Simulation summary

compound & symmetry & case & functional & remark & result & measured \\
\hline
SiSn & Pmma & -2.4% biaxial strain in the (100) plane & vdW-DF-C09 & without LO-TO splitting & highest optical phonon frequency at Γ 413 cm-1 & - \\
beta-AgI & P6$_3$mc, no. 186 & - & DFT (r2SCAN) & - & enthalpy of formation -0.4 eV/atom & formation enthalpy = -61.8 kJ/mol (iodargyrite, 298 K) \\